Simulation summary

r2SCAN+rVV10 run on (001)-oriented polar orthorhombic Hf0.5Zr0.5O2 (space group Pca2_1) between short-circuited titanium-terminated TiN(111) electrodes, 8 cation planes thick, ordered alloy, rock-salt TiN strained to fit the film, abrupt single-domain model, polarization counted from cubic fluorite, polarized from bottom to top, with one O moved from the film's outermost layer into the electrode at the top interface, one per 79 Å², neutral cell (remark: this method missed its lab check; an electrode reconstructed; the defect may be spread over several sites; the film became distorted at an interface) finished: E(O moved into electrode) − E(O on its original site) = 0.32 eV